{"formula": "an adatom of F on free-standing monolayer 2H-WSe2", "xc": "HSE06", "remark": "such sites, shapes and spins missed their lab check", "net spin magnetic moment (q = +1) [μ_B]": 0.0, "F–Se bond length to the nearest neighbor (q = +1) [Å]": 1.75, "out-of-plane height of F above the monolayer's outer atomic plane in the +1 charge state [Å]": 1.49, "Bader net charge on fluorine in charge state +1 [e]": -0.60, "net spin magnetic moment (q = 0) [μ_B]": 1, "F–Se bond length to the nearest neighbor (q = 0) [Å]": 1.99}
{"formula": "S-for-Se substitution in suspended single-layer SnSe with puckered (phosphorene-like) structure", "xc": "HSE06", "remark": "such sites, shapes and spins missed their lab check", "net spin magnetic moment (q = 0) [μ_B]": 0.0, "S–Sn bond length to the nearest neighbor (q = 0) [Å]": 2.56, "Bader net charge on sulfur in charge state 0 [e]": -1.05, "net spin magnetic moment (q = -2) [μ_B]": 0.0, "S–Sn bond length to the nearest neighbor (q = -2) [Å]": 2.52, "Bader net charge on sulfur in charge state -2 [e]": -1.06}
{"formula": "C_i near the SiO2/4H-SiC interface, polar (0001) and (000-1) faces", "case": "4H-SiC(0001) Si-face/SiO2 interface 1, site 0.5 Å on the 4H-SiC side, 2 C and 1 Si bonds at charge +2 vs. 1 C and 3 Si bonds at charge -2", "xc": "HSE06", "remark": "one site in one model; its depth differs with its charge", "spin-only total magnetic moment of the supercell, charge state -2 [μ_B]": 0.00, "C–C bond length, the shortest bond of the C atom, in charge state -2 [Å]": 1.569, "IAO charge on the carbon atom (q = -2) [e]": -0.98}
{"formula": "Si dangling bond (backed by two Si and one O) with P in place of the Si near the interface of La-doped HfO2/SiO2 on Si(001)", "case": "at a depth of 0.4 Å in Si, measured from interface 4 between its lower (001) face and SiO2", "xc": "HSE06", "remark": "one site in one model", "spin-only total magnetic moment of the supercell, charge state -2 [μ_B]": 0.00, "minimum bond length at the P atom (P–Si bond), charge state -2 [Å]": 2.213, "IAO charge on the phosphorus atom (q = -2) [e]": -0.46}
{"formula": "O vacancy near the amorphous HfO2/amorphous In3GaZn2O8 interface", "case": "at a depth of 5.0 Å in amorphous In3GaZn2O8 from interface 1, with 3 Ga and 1 Zn nearest neighbors", "xc": "HSE06", "remark": "one site in one model", "spin-only total magnetic moment of the supercell, charge state 0 [μ_B]": 0.00, "shortest Ga-Ga distance across the vacancy in charge state 0 [Å]": 2.78}
{"formula": "single Ar atom on freestanding graphene with one C monovacancy", "case": "in the physisorbed state", "xc": "HSE06-D3(BJ) on r2SCAN+rVV10 geometries", "total magnetic moment [μ_B]": 2}
{"formula": "free-standing InSe monolayer with Cd at the In site", "xc": "HSE06", "remark": "such sites, shapes and spins missed their lab check", "net spin magnetic moment (q = +1) [μ_B]": 0.0, "Cd–Se bond length to the nearest neighbor (q = +1) [Å]": 2.56, "Bader net charge on cadmium in charge state +1 [e]": 0.76, "net spin magnetic moment (q = 0) [μ_B]": 1, "Cd–Se bond length to the nearest neighbor (q = 0) [Å]": 2.62, "Bader net charge on cadmium in charge state 0 [e]": 0.61}
{"formula": "W substituting for Ga, with F added, near the a-Al2O3/a-InGaZnO4 interface", "case": "6.7 Å from interface 1 on the amorphous InGaZnO4 side", "xc": "HSE06", "remark": "one site in one model", "spin-only total magnetic moment of the supercell, charge state +2 [μ_B]": 0.00}
{"formula": "interstitial H near the interface of amorphous Al2O3 on β-Ga2O3(-201)", "case": "1.2 Å inside a-Al2O3 from interface 2, coordinated by 1 O (q = +1) or 1 Ga (q = -1)", "xc": "HSE06", "remark": "one site in one model", "spin-only total magnetic moment of the supercell, charge state -1 [μ_B]": 0.00, "minimum bond length at the H atom (H–Ga bond), charge state -1 [Å]": 1.575, "IAO charge on the hydrogen atom (q = -1) [e]": -0.18}
{"formula": "O vacancy near the amorphous Al2O3/amorphous In3GaZn2O8 interface", "case": "2.1 Å from interface 2 in a-Al2O3, coordinated by 2 Al", "xc": "HSE06", "remark": "one site in one model", "spin-only total magnetic moment of the supercell, charge state +1 [μ_B]": 1, "shortest Al-Al distance across the vacancy in charge state +1 [Å]": 3.26, "largest local magnetic moment by Hirshfeld analysis, on Al, charge state +1 [μ_B]": 0.34}
{"formula": "Se vacancy with added O near the interface of amorphous HfO2 on monolayer WSe2", "case": "distance to interface 1 = 1.6 Å, in 1L-WSe2", "xc": "HSE06+D3(BJ)", "remark": "one site in one model", "spin-only total magnetic moment of the supercell, charge state -2 [μ_B]": 0.00, "minimum bond length at the O atom (O–W bond), charge state -2 [Å]": 2.1, "IAO charge on the oxygen atom (q = -2) [e]": -0.76}
{"formula": "S-site In in free-standing 2H-WS2 single layer", "xc": "HSE06", "remark": "such sites, shapes and spins missed their lab check", "net spin magnetic moment (q = +1) [μ_B]": 0.0, "In–W bond length to the nearest neighbor (q = +1) [Å]": 3.62, "Bader net charge on indium in charge state +1 [e]": 0.69, "net spin magnetic moment (q = 0) [μ_B]": 1, "In–W bond length to the nearest neighbor (q = 0) [Å]": 3.42, "Bader net charge on indium in charge state 0 [e]": 0.58}